1. GeSiN₂S in C2, #5: r²SCAN+rVV10 average volume per atom 14.6 Å3/atom